Simulation summary

Calculations on the band of the Ge-O stretch of O bonded to Ge and Si (mixed with the Si-O stretch of O bonded to Ge and Si; one mode per cell) at the reacting site after the step O-H* + SiMe3(NMe2) → O-SiMe3* + HNMe2 on Ge(100)-2×1 saturated with one OH and one H per dimer (OH groups aligned on one side of the row) (cell area 1.3 nm²) with r2SCAN+rVV10 (remark: not checked against measurements; the product may have lower forms) yield an absolute IR intensity A per cell (E-field perpendicular to the surface) of 2.5 km/mol.

With r2SCAN+rVV10, we obtain for the band of the Si-O stretch of OH bonded to Si (mixed with the bend of OH bonded to Hf and Si; bend of OH bonded to Si; the higher in wavenumber of 2 such; one mode per cell) at the reacting site after the step Hf-O-H* + SiH3(NiPr2) → Hf-O-SiH3* + HNiPr2 (earlier: HfCl4 binds at O-H and loses Cl as HCl, then H2O replaces the grafted group's Cl with OH, releasing HCl (three times)) on α-cristobalite SiO<sub>2</sub>(101) with a single-silanol density of 4.9 nm⁻² (cell area 1.6 nm²) (remark: not checked against measurements; the product may have lower forms) an absolute IR intensity A per cell (E-field perpendicular to the surface) of 7.5 km/mol.

With r2SCAN+rVV10, we obtain for the band of the antisymmetric Ge-Si stretch of SiH bonded to two Ge and Si (mixed with the motion of the slab's own bonds; one mode per cell) at the reacting site after the step SiH2* → SiH* + H* (bridging neighbouring atoms of two dimers in one row (Ge and Ge)) on otherwise clean Si(001)-2×1 (2.4 nm² cell) (remark: not checked against measurements; the product may have lower forms) an absolute IR intensity A per cell (E-field perpendicular to the surface) of 0.1 km/mol.

Calculations on the band of the antisymmetric C-H stretch of CH3 bonded to N (the 3rd highest in wavenumber of 3 such; 3 modes per cell) at the reacting site after the step N-H* + Hf(NMe2)4 → N-Hf(NMe2)3* + HNMe2 on amorphous Si<sub>3</sub>N<sub>4</sub> with 4.3 NH<sub>2</sub>/nm² and 4.3 NH/nm² (cell area 1.2 nm²) with GGA-PBEsol (remark: not checked against measurements; one small patch, and a learned potential made the glass; the product may have lower forms; rough, from few k-points) yield an I<sub>IR</sub> per cell (in-plane, x + y) of 190 km/mol.

With r2SCAN+rVV10, we obtain for the band of the Al-O stretch of O bonded to Al and two Zn (mixed with the skeletal bend at Zn bonded to four O; one mode per cell) at the reacting site before the step O-AlCl2* + H2O → O-AlCl(OH)* + HCl (earlier: AlCl3 monomer binds at O-H and loses Cl as HCl) on amorphous InGaZnO4 with 6.9 OH per nm² (1.2 nm² cell) (remark: not checked against measurements; one small patch, and a learned potential made the glass) an absolute IR intensity A per cell (E-field perpendicular to the surface) of 39 km/mol.

Calculations on the band of the antisymmetric deformation of CH3 bonded to O (2 modes per cell) at the reacting site before the step OMe* → H2C=O* + H* (earlier: OMe is adsorbed alone) on bare Mo(110) surface (cell area 1.1 nm²) with rev-vdW-DF2 (remark: not checked against measurements) yield an absolute IR intensity A per cell (E-field perpendicular to the surface) of 0.0 km/mol.

With GGA-PBEsol, we obtain for the band of the symmetric Ru-Si stretch of SiH bonded to three Ru (mixed with the wag of H bonded to Ru and Si; one mode per cell) at the reacting site before the step Cl* + SiH3* → SiH3Cl (earlier: SiH3Cl dissociates at its bond to Cl) on bare Ru(0001) surface (cell area 1.0 nm²) (remark: not checked against measurements) an absolute IR intensity A per cell (E-field perpendicular to the surface) of 1.9 km/mol.

Calculations on the band of the C-H stretch of CH bonded to two C and Ru (the higher in wavenumber of 2 such; 7 modes per cell) at the reacting site after the step Ru(EtCp)2 → C14H17Ru* + H* (Ru(EtCp)2 dissociates at a C-H bond of an ethyl's CH3) on (2×2)-O/Ir(111), 0.25 ML in fcc hollow sites (cell area 1.0 nm²) with rev-vdW-DF2 (remark: not checked against measurements; the product may have lower forms) yield an absolute IR intensity A per cell (E-field perpendicular to the surface) of 11 km/mol.

With GGA-PBEsol, we obtain for the band of the antisymmetric Si-H stretch of SiH2 bonded to two Si (one mode per cell) at the reacting site after the step Si2H6(g) → Si2H5* + H* (at the two atoms of one dimer (bare Si and bare Si)) on clean Si0.5Ge0.5(001)-2×1 (2.5 nm² cell) (remark: not checked against measurements; the product may have lower forms) an absolute IR intensity A per cell (E-field perpendicular to the surface) of 0.3 km/mol.

With GGA-PBEsol, we obtain for the band of the antisymmetric N-C stretch of CH3 bonded to N (mixed with the rock of CH3 bonded to N; 2 modes per cell) at the reacting site after the step Si-H* + Hf(NMe2)4 → Si-Hf(NMe2)3* + HNMe2 on hydrogen-terminated Si-face 4H-SiC(0001) surface (one H on each surface Si) (cell area 1.0 nm²) (remark: not checked against measurements; the product may have lower forms) an absolute IR intensity A per cell (E-field perpendicular to the surface) of 0.0 km/mol.